First-principles data

LaRuSn (C2/m), (001) surface, 5.0 Å film by hybrid DFT (HSE06) (remark: doubtful: it includes the strain energy of another functional's geometry) => surface energy 0.68 J/m2
VPd5 (Cmmm), (100) surface, 5.8 Å film by DFT (LDA) (remark: doubtful: it includes the strain energy of another functional's geometry) => surface energy 2.40 J/m2